Q: What does rev-vdW-DF2//r²SCAN+rVV10 give for the reaction ZrI4* → Zr vacancy + ZrI4(g) at a top Zr atom (originally bonded to 6 F) on β-ZrF4(-111) slab (periodic surface cell, 1.80 nm² in area) (remark: not checked against measurements)?
A: The energy change on desorption of the etch product is 0.44 eV.

Task: estimate the r2SCAN result for a Zn atom (bonded to 4 O at 1.95 to 2.13 Å) in amorphous InGaZnO4 (cooled at 3 K/ps) (defect-free, quenched sample 6) (remark: such values missed their lab check; a learned potential made the glass).
Answer: ⁶⁷Zn NMR quadrupolar coupling parameter C_Q -18.6 MHz and quadrupole asymmetry parameter η 0.58

Task: estimate the LAK with a full core hole on r²SCAN geometries result for an O atom (neighbours In at 2.12 Å (which has 6 O), In at 2.14 Å (5 O), In at 2.17 Å (6 O), In at 2.29 Å (6 O)) in amorphous In-Ga-Zn oxide (In:Ga:Zn = 4:1:1) (defect-free, quenched sample 5, 1 eV broadening, energy scale calibrated to ZnO's measured peak) (remark: such values missed their lab check; a learned potential made the glass).
Answer: photon energy at which the O K-edge absorption cross section first reaches 0.25 Mb 531.85 eV, center of mass of the O K-edge XAS spectrum between 528 and 548 eV 538.23 eV, O K-edge XAS peak position (1st of 3 peaks) 533.7 eV, O K-edge XAS peak position (peak 2 of 3) 536.3 eV and photon energy at the 3rd of 3 O K-edge absorption maxima 538.8 eV

Q: What does r2SCAN give for Nb in solid solution in HfB2 (space group #191) (chemical-potential range limited by precipitation of the pure elements or by vacancies forming spontaneously, without other compounds as competing phases) (remark: not checked against measurements; may not be converged with the cell's size; this route is in doubt)?
A: The Hf-rich equilibrium activation enthalpy of interstitial diffusion, with its most stable site as the zero of energy is 15.35 eV and the B-rich equilibrium activation enthalpy of interstitial diffusion, with its most stable site as the zero of energy is 18.56 eV.

Task: estimate the HSE06 on r²SCAN geometries result for an O atom (bonded to 1 In and 3 Zn at 1.99 to 2.24 Å) in amorphous In-Zn mixed oxide with a molar In-to-Zn ratio of 1:2 (pristine structure from quench run 6) (remark: such values missed their lab check; a learned potential made the glass).
Answer: C_Q (e²qQ/h) of ¹⁷O 2.40 MHz

Task: estimate the r2SCAN result for Ni at the coincidence-site-lattice (CSL) interface of Cu(111) and trigonal Ta2N(0001) with Ta termination (Cu-site substitutional solute 3.2 Å off the interface plane, 1 solute per 0.72 nm², 13:9 surface-cell ratio, 13.9° in-plane rotation, Ta2N under -1.2% and -1.2% strain) (remark: not checked against measurements; an idealized interface, with no sites tried inside the Ta2N).
Answer: energy of the segregated solute minus that of the solute on a substitutional site in bulk Cu 0.05 eV

Q: What does rev-vdW-DF2 give for MoF5* + H* → MoF4* + HF* on Mo3Si(110) (Si termination, precovered with 14.8 H per nm²) (slab area 1.35 × 10⁻¹⁴ cm² per cell) (remark: this method missed its lab check on clean surfaces' barriers; the layer rearranges into a higher form than its reference, and a lower one may exist; it may split as it lands; only an estimate, as no saddle converged)?
A: The activation energy relative to the separately adsorbed reactants is 2.04 eV.

Q: What does RPBE give for an adsorbed Ni monomer on compressively strained Au(111) (3%, biaxial) (remark: the same calculation in r2SCAN+rVV10 missed its lab check on metal adatoms; the adatom is metastable, as it's lower once it enters or rearranges the surface)?
A: The adatom binding energy relative to the free atom (negative = bound) is -2.505 eV.

Task: estimate the r²SCAN on r²SCAN+rVV10 geometries result for an N atom (in C4H13N2Si; bonded to 2 C and Si, and to Ti of the surface) of the adsorbed product of the step SiH(NMe2)3 → SiH(NMe2)2* + NMe2* on bare TiN(100) surface (surface concentration Γ = 0.86 nm⁻²) (remark: the program warned about the relaxation's electronic state; the product may have lower forms; the hole is probably overscreened in this small cell).
Answer: Q_Bader of N (final state, incl. core-hole charge) -1.29 e and Bader electrons gained by the adsorbate upon core-hole creation (overestimates the charge transfer) 0.49

Q: What does r²SCAN on r²SCAN+rVV10 geometries give for the reaction Nb-O + HCl → Nb-Cl + H-O of one molecule with one Nb-O bond in Nb2O5 with an amorphous structure (mean of representative bonds, n = 2) (remark: the same calculation in r2SCAN+rVV10 missed its lab check on reaction energies; a learned potential made the glass; the search is unsure in glasses with a metal; many such bonds gave no path; at some sites the attacked bond doesn't fully break; at some sites it includes a lasting rearrangement of the glass)?
A: The energy of the product minus that of the free molecule plus the empty glass is 0.48 eV.

Q: What does rev-vdW-DF2 give for a bilayer of GaSe-type In2SeTe (Se-In-In-Te from the bottom) on GaSe-type In2SeTe (Te-In-In-Se from the bottom) in AbbA BccB stacking (sites lettered from the bottom, anions in capitals) (remark: not checked against measurements)?
A: The dipole potential step (upper vacuum relative to lower vacuum) is 20.4 mV, the rigid-layer shear (C) mode frequency is 13.9 cm^-1, the LB mode frequency (rigid-layer approximation) is 22.3 cm^-1 and the avg. ESP at upper-layer atoms minus avg. ESP at lower-layer atoms is 17.9 mV.

Q: What does r²SCAN-D4/SMD//B3LYP-D4 give for the aqueous hydrolysis of the silicon model compound Si(SiH3)F2-SiH3 at the Si-Si bond (in neat water with 2 additional explicit waters, associative route) (remark: this method missed its lab check)?
A: The free energy of activation ΔG_act (25 °C, max. rise from reactants or any prior minimum) is 85.4 kJ/mol and the log10(k_Eyring/s⁻¹) per bond at 25 °C in pure water is -2.2.